Computed values

Measurements on bulk K2CdSnS4 (monoclinic) find a band gap of 2.2 eV.
Q: What does HISS give for the (100) surface of K2CdSnS4 in C2 (10.6 Å film)?
A: The computed band gap is 3.4 eV.

Task: estimate the HSE06 hybrid DFT result for Nb5Ge in Cmmm, no. 65.
Answer: computed band gap 0.0 eV

Task: estimate the HSE06 hybrid DFT result for a (11-20)-oriented BaSrSbI surface in R3m, no. 160 (4.9 Å film).
Answer: computed band gap 1.8 eV

Q: What does HISS give for the (10-10) surface of Ca2Cu3Ga in P63/mmc (4.6 Å film)?
A: The computed band gap is 0.0 eV.

Q: What does WC give for a (010)-oriented Pd3AgTe surface in P21/m, no. 11 (4.7 Å film)?
A: The computed band gap is 0.0 eV.

Q: What does optB88-vdW give for a (10-10)-oriented BaPdIn surface in P-62m, no. 189 (20.1 Å film)?
A: The computed band gap is 0.0 eV.

Q: What does HISS give for a (11-20)-oriented Cd2Zn3S2Se3 surface in R3m, no. 160 (4.0 Å film)?
A: The computed band gap is 3.6 eV.

Q: What does HISS+SOC give for a two-dimensional structure of InSb3S6 in P21/m, no. 11 (2 layers) (remark: doubtful: the cells may differ in a second way, such as a distortion that only some of them made, so their differences needn't come from the stated change)?
A: The computed band gap is 1.6 eV.

Task: estimate the GW (G0W0@r2SCAN) result for In3GaAl4Sb7As in Pm, no. 6.
Answer: computed band gap 0.8 eV

Q: What does HSE06 hybrid DFT give for Co6HfTi2Si6 in Fmmm, no. 69?
A: The computed band gap is 0.0 eV.

Q: What does HSE12s give for a (100)-oriented Ti2VO6 surface in Pnnm, no. 58 (9.3 Å film) (remark: doubtful: the run may have ended in a false, metastable or unconverged electronic or spin state)?
A: The computed band gap is 2.5 eV.

Task: estimate the evGW0@r2SCAN result for CsRbGeCl3Br in Amm2, no. 38.
Answer: computed band gap 2.7 eV

Q: What does HSEsol give for a (110)-oriented Ni5Ga4Al surface in P4/mmm, no. 123 (8.2 Å film)?
A: The computed band gap is 0.0 eV.

Q: What does DFT (PBEsol) give for ZrTaC in C2/m?
A: The computed band gap is 0.0 eV.

Q: What does HSE06@PBE give for AlIn3As4 in P-43m, no. 215?
A: The computed band gap is 0.8 eV.

Task: estimate the DFT (PBEsol) result for a (010)-oriented SrCa4O5 surface in C2/m, no. 12 (3.4 Å film).
Answer: computed band gap 2.3 eV